KGaPbS4 (I-4), on the lattice of KGaSnS4
functional: SCAN
remark: doubtful
electron effective mass: 0.72 electron masses

monoclinic silyl fluoride (P21/c), [001]–[010] shear strain: +0.75%
functional: r2SCAN+D3(BJ)
electron effective mass: 0.90 electron masses